When In2GaPAs2 [P3m1] is calculated with PBEsol, the shear modulus (Hill average) is 31.76 GPa, the Young's modulus (Hill average) is 81.45 GPa, the elastic constant C11 is 109.6 GPa, the elastic constant C12 is 41.10 GPa, the elastic constant C13 is 34.45 GPa and the elastic constant C33 is 122.3 GPa.
Measurements on PbTiO3 (P4mm) find a Young's modulus of 81 GPa (298 K), a C11 of 237 GPa (tetragonal), a C12 of 90 GPa (tetragonal) and a C13 of 99 GPa (single crystal, Brillouin scattering). When tetragonal lead titanate [No. 99] is calculated with PBE, the shear modulus (Hill average) is 38.34 GPa, the Young's modulus (Hill average) is 95.87 GPa, the elastic constant C11 is 174.8 GPa, the elastic constant C12 is 80.80 GPa and the elastic constant C13 is 47.24 GPa.
We ran PET-OMat-S (machine-learned potential) on Fe3Pt3PdNi5 [No. 6] and found that its shear modulus (Hill average) is 82.18 GPa, its Young's modulus (Hill average) is 208.4 GPa, its Poisson's ratio (Hill average) is 0.268, its longitudinal speed of sound in a polycrystal is 4.567 km/s, its transverse speed of sound in a polycrystal is 2.571 km/s and its elastic Debye temperature is 363.8 K.
We ran PBEsol on GaAlSb2 [P-4m2] and found that its shear modulus (Hill average) is 30.05 GPa, its Young's modulus (Hill average) is 75.84 GPa, its elastic constant C11 is 98.89 GPa, its elastic constant C12 is 21.66 GPa and its elastic constant C13 is 39.04 GPa.